Calculations on titanium orthosilicate (P2, No. 3) with DFT (PBE) yield an enthalpy of formation of -2.9 eV per atom.